DFT results

Task: estimate the r2SCAN on HSE06 geometries result for B on Si's site next to interstitial Si in diamond cubic Si (space group Fd-3m) (charge 0, spin 1/2, about Cs symmetry, nucleus: Si with 4 Si at 2.35 to 2.36 Å, 5.61 Å from the atom with the most spin, mean of 2 alike) (remark: this charge is never the stable one).
Answer: local spin population from Voronoi analysis 0.021 electrons